## C16H9N3O2S2 (P21)
r2SCAN+rVV10 results
formation energy: 0.1 eV per atom

## Zr3RhGa3Ge2 (P-62m)
r²SCAN results
formation energy: -0.7 eV per atom